Calculated properties

1. BaRu₂O₆ (Pbam, No. 55): DFT (r2SCAN) ratio of bulk modulus to shear modulus 1.92, longitudinal speed of sound 6.30 km/s, shear sound velocity 3.49 km/s, Debye velocity 3.89 km/s, Debye temperature TD 493 K, κL,min 1.3 W/(m·K)
2. La2FeC4 (Ibam): DFT (r2SCAN) (remark: metallic, and in good metals electrons carry most of the heat) ratio of bulk modulus to shear modulus 2.34, longitudinal speed of sound 5.26 km/s, shear sound velocity 2.74 km/s, Debye velocity 3.07 km/s, Debye temperature TD 369 K, κL,min 0.97 W/(m·K)
3. Cs3Mo2Cl9 (P63/mmc): r2SCAN+U+rVV10 ratio of bulk modulus to shear modulus 1.78, longitudinal speed of sound 2.75 km/s, shear sound velocity 1.56 km/s, Debye velocity 1.73 km/s, Debye temperature TD 168 K, κL,min 0.34 W/(m·K)
4. BaSmFe2O5 (P4/mmm): r2SCAN+U ratio of bulk modulus to shear modulus 1.85, longitudinal speed of sound 6.11 km/s, shear sound velocity 3.42 km/s, Debye velocity 3.81 km/s, Debye temperature TD 481 K, κL,min 1.3 W/(m·K)
5. ordered Hf₀.₅Zr₀.₅FeIrAl (P4̄m2, No. 115): DFT (r2SCAN) ratio of bulk modulus to shear modulus 1.72, longitudinal speed of sound 5.67 km/s, shear sound velocity 3.25 km/s, Debye velocity 3.61 km/s, Debye temperature TD 439 K, κL,min 1.1 W/(m·K)
6. Sr₂PtZn₂ (C2/m, No. 12): DFT (r2SCAN) (remark: metallic, and in good metals electrons carry most of the heat) ratio of bulk modulus to shear modulus 2.56, longitudinal speed of sound 3.13 km/s, shear sound velocity 1.59 km/s, Debye velocity 1.78 km/s, Debye temperature TD 179 K, κL,min 0.40 W/(m·K)
7. K₂SnAs₂S₆ (P3̄, No. 147): r2SCAN+rVV10 ratio of bulk modulus to shear modulus 1.86, longitudinal speed of sound 4.31 km/s, shear sound velocity 2.41 km/s, Debye velocity 2.68 km/s, Debye temperature TD 273 K, κL,min 0.59 W/(m·K)
8. LuZn₁₂ (I4/mmm, No. 139): DFT (r2SCAN) (remark: metallic, and in good metals electrons carry most of the heat) ratio of bulk modulus to shear modulus 1.59, longitudinal speed of sound 4.65 km/s, shear sound velocity 2.72 km/s, Debye velocity 3.01 km/s, Debye temperature TD 365 K, κL,min 0.93 W/(m·K)